Simulation summary

According to HSE06, Ba2IrO5 (Pnma) has a computed band gap of 2.01 eV.
According to G0W0 with spin-orbit coupling, Mg2GeSe4 (I-42m) has a computed band gap of 3.70 eV. Experiment gives Mg2GeSe4 (orthorhombic, Pnma) a band gap of 2.02 eV (single crystal).
At the r2SCAN+rVV10 level, TbZnGe (P63/mmc) (remark: 4f levels left out) shows a computed band gap of 0.00 eV.
According to r2SCANh, Ag8Rh7AsS16 (Cm) has a computed band gap of 0.50 eV.
According to HSE06, Li2GeTe3 (Imm2) has a computed band gap of 0.61 eV.
At the HSE06 level, LiVMoO6 (Cm) shows a computed band gap of 4.16 eV.
According to HSE06, Ag2GaBS4 (I-4) has a computed band gap of 2.88 eV.
According to HSE06, Cs2Ti4O9 (C2/m) has a computed band gap of 4.85 eV.